First-principles data

Crystal; Space group; System; Theory; Remark; Result
diamond (C); -; substitutional Mo dopant, charge +2, Mo relaxed off the site, no free-carrier scattering, 1e20 defects/cm³; r2SCAN + T-matrix and Boltzmann transport; this method missed its lab check on dopants that give free carriers; "avg. phonon-defect scattering rate (ΔM only, f = 4 THz) 3.3 ns⁻¹; avg. phonon-defect scattering rate (ΔM only, f = 6 THz) 40 ns⁻¹; avg. phonon-defect scattering rate (ΔM only, f = 8 THz) 610 ns⁻¹; avg. phonon-defect scattering rate (ΔM only, f = 12 THz) 140 ns⁻¹; avg. phonon-defect scattering rate (ΔM only, f = 16 THz) 65 ns⁻¹; avg. phonon-defect scattering rate (ΔM only, f = 24 THz) 76 ns⁻¹"
MgO; Fm-3m; Zr on Mg's site, charge +1, 1 unpaired electron, no free-carrier scattering, 1e20 defects/cm³; HSE06 (partly with r2SCAN force constants) + T-matrix and Boltzmann transport; "the same calculation in r2SCAN missed its lab check on dopants that give free carriers; leaves out scattering by the defect's spin or reorientation"; "avg. phonon-defect scattering rate (ΔM only, f = 2 THz) 0.98 ns⁻¹; avg. phonon-defect scattering rate (ΔM only, f = 3 THz) 9.1 ns⁻¹; avg. phonon-defect scattering rate (ΔM only, f = 4 THz) 93 ns⁻¹; avg. phonon-defect scattering rate (ΔM only, f = 6 THz) 110 ns⁻¹; avg. phonon-defect scattering rate (ΔM only, f = 8 THz) 31 ns⁻¹; avg. phonon-defect scattering rate (ΔM only, f = 12 THz) 20 ns⁻¹"
β-Ga2O3; -; Au substitutional on Ga, octahedral Ga site, neutral, 1e20 defects/cm³; r2SCAN + T-matrix and Boltzmann transport; this method missed its lab check; "avg. phonon-defect scattering rate (ΔM only, f = 1.5 THz) 2.2 ns⁻¹; avg. phonon-defect scattering rate (ΔM only, f = 2 THz) 13 ns⁻¹; avg. phonon-defect scattering rate (ΔM only, f = 3 THz) 95 ns⁻¹; avg. phonon-defect scattering rate (ΔM only, f = 4 THz) 53 ns⁻¹; avg. phonon-defect scattering rate (ΔM only, f = 6 THz) 28 ns⁻¹"
3C-SiC; F-43m; Co on C's site, charge +2, 1 unpaired electron, Co relaxed off the site, like an interstitial beside a vacancy, no free-carrier scattering, 1e20 defects/cm³; r2SCAN + T-matrix and Boltzmann transport; "this method missed its lab check on dopants that give free carriers; leaves out scattering by the defect's spin or reorientation; rough, as a distortion around the defect is nearly unstable"; "avg. phonon-defect scattering rate (ΔM only, f = 2 THz) 0.20 ns⁻¹; avg. phonon-defect scattering rate (ΔM only, f = 3 THz) 1.3 ns⁻¹; avg. phonon-defect scattering rate (ΔM only, f = 4 THz) 5.5 ns⁻¹; avg. phonon-defect scattering rate (ΔM only, f = 6 THz) 77 ns⁻¹; avg. phonon-defect scattering rate (ΔM only, f = 8 THz) 130 ns⁻¹; avg. phonon-defect scattering rate (ΔM only, f = 12 THz) 49 ns⁻¹"